crystal  space group  theory  calculated least direct gap [eV]
W2MgBa3O9  C2  HSE06  0.86